First-principles data

r2SCAN ΔSCF on r2SCAN+rVV10 geometries predicts that an O atom (in Cl3H2Hf2O3; bonded to H and 2 Hf) of the adsorbed product of the step Hf-O-H* + HfCl4 → Hf-O-HfCl3* + HCl (earlier: HfCl4 binds at O-H and loses Cl as HCl, then H2O replaces the grafted group's Cl with OH, releasing HCl (three times)) on α-cristobalite SiO2(101) with 4.9 Q³ silanols/nm² (coverage 0.61 per nm²) (remark: its lab check passed, but had no case like this; the product may have lower forms) has a core-level O 1s binding energy (from the vacuum level of the adsorbate-free surface, calibrated to one measured line) of 538.54 eV, a core-level O 1s binding-energy shift (relative to the substrate's own line) of 0.57 eV, an initial-state part of the O 1s shift (relative to the substrate's own line) of 0.70 eV and a final-state (screening) part of the O 1s shift (relative to the substrate's own line) of -0.13 eV.
harmonic transition-state theory on optB88-vdW//rev-vdW-DF2 predicts that the surface reaction SiClI3* → SiI3* + Cl* on the Ni-terminated δ-Ni2Si(100) surface (axes b < a < c) (remark: the same calculation in rev-vdW-DF2 missed its lab check on barriers; DFT didn't follow the whole path) has a log10 of the forward rate constant in s⁻¹ (200 °C) of 10.9, a log10 of the forward rate constant in s⁻¹ (300 °C) of 11.2, a log10 of the forward rate constant in s⁻¹ (400 °C) of 11.3, a log10 of the backward rate constant in s⁻¹ (300 °C, per site at unit coverages) of -0.5 and a log10 of the reaction probability per collision from the gas (300 °C) of 0.0.
DFT-r2SCAN gives an In atom (neighbours O at 2.06, 2.12, 2.14 and 2.37 Å; nearest metal Zn at 2.80 Å; 1.93 Å from the defect) with the most spin in its sphere at an O vacancy holding one H (charge 0; as H on metal; the missing O was bonded to 2 Ga and 1 Zn; nearest metals In at 1.9 Å, Zn at 2.2 Å, Ga at 2.7 Å, In at 3.0 Å and Ga at 3.1 Å) in amorphous InGaZnO_x (In/Ga/Zn molar ratio 1/1/2) (remark: not checked against measurements; a learned potential made the glass; it may ionize in a larger cell; this method's Ga and In couplings were 30 to 70% too small in two measured radicals; the isotropic part lacks core polarization; this form is never the stable one in HSE06) an isotropic ¹¹⁵In hyperfine coupling of 4017 MHz, a principal ¹¹⁵In hyperfine value (smallest in size) of 3939 MHz, a principal ¹¹⁵In hyperfine value (middle in size) of 3945 MHz and a principal ¹¹⁵In hyperfine value (largest in size) of 4168 MHz.
r2SCAN + T-matrix and Boltzmann transport predicts that O-site P (PO) in β-gallium(III) oxide (threefold (two tetrahedral Ga neighbors) O site, charge +1, P relaxed off the site, no free-carrier scattering, 1e20 defects/cm³, averaged over directions) (remark: this method missed its lab check on dopants that give free carriers; the defect's scattering is probably a little low) has a lattice thermal conductivity at 200 K of 22.7 W/(m K), a lattice thermal conductivity at 400 K of 11.3 W/(m K) and a lattice thermal conductivity at 600 K of 7.68 W/(m K).